{"formula": "zinc-blende GaAs", "sg": "F-43m", "case": "Ta on Ga's site, charge +2, no free-carrier scattering, 1e20 defects/cm³", "xc": "r²SCAN + T-matrix and Boltzmann transport", "remark": "this method missed its lab check on dopants that give free carriers; the defect's scattering is probably a little low", "phonon thermal conductivity at 200 K [W m⁻¹ K⁻¹]": 27.7, "phonon thermal conductivity at 400 K [W m⁻¹ K⁻¹]": 16.8, "phonon thermal conductivity at 600 K [W m⁻¹ K⁻¹]": 12.2}
{"formula": "α-Ga2O3", "sg": "R-3c", "case": "interstitial Al, charge +3, no free-carrier scattering, 1e20 defects/cm³, averaged over directions", "xc": "HSE06 (partly with r²SCAN force constants) + T-matrix and Boltzmann transport", "remark": "the same calculation in r2SCAN missed its lab check on dopants that give free carriers; the defect's scattering is probably a little low", "phonon thermal conductivity at 200 K [W m⁻¹ K⁻¹]": 16.0, "phonon thermal conductivity at 400 K [W m⁻¹ K⁻¹]": 8.51, "phonon thermal conductivity at 600 K [W m⁻¹ K⁻¹]": 6.01}
{"formula": "sphalerite zinc selenide", "case": "substitutional C impurity at the Zn site, neutral, defect concentration 1 × 10²⁰ cm⁻³", "xc": "HSE06 (partly with r²SCAN force constants) + T-matrix and Boltzmann transport", "remark": "the same calculation in r2SCAN missed its lab check; from a small supercell, whose images affect the defect strongly", "phonon thermal conductivity at 200 K [W m⁻¹ K⁻¹]": 11.5, "phonon thermal conductivity at 400 K [W m⁻¹ K⁻¹]": 6.90, "phonon thermal conductivity at 600 K [W m⁻¹ K⁻¹]": 4.84}
{"formula": "4H-silicon carbide", "case": "substitutional Na impurity at the C site, 4H polytype, C(h) site, +2 charge state, 1 unpaired electron, off-site Na akin to an interstitial adjacent to a vacancy, 1×10^20 cm⁻³ defects, no phonon–carrier scattering, directional average", "xc": "r²SCAN + T-matrix and Boltzmann transport", "remark": "this method missed its lab check on dopants that give free carriers; the defect's scattering is probably a little low; leaves out scattering by the defect's spin or reorientation; may not be converged in the phonon mesh", "phonon thermal conductivity at 200 K [W m⁻¹ K⁻¹]": 225, "phonon thermal conductivity at 400 K [W m⁻¹ K⁻¹]": 113, "phonon thermal conductivity at 600 K [W m⁻¹ K⁻¹]": 81.4}
{"formula": "cubic zinc telluride", "sg": "F-43m", "case": "Te vacancy, q = +2, defect density 1×10²⁰ cm⁻³, without phonon-carrier scattering", "xc": "HSE06 (partly with r²SCAN force constants) + T-matrix and Boltzmann transport", "remark": "the same calculation in r2SCAN missed its lab check on dopants that give free carriers; the defect's scattering is probably a little low; a lower structure may have been missed; this charge state may not be the stable one", "phonon thermal conductivity at 200 K [W m⁻¹ K⁻¹]": 7.98, "phonon thermal conductivity at 400 K [W m⁻¹ K⁻¹]": 5.28, "phonon thermal conductivity at 600 K [W m⁻¹ K⁻¹]": 3.97}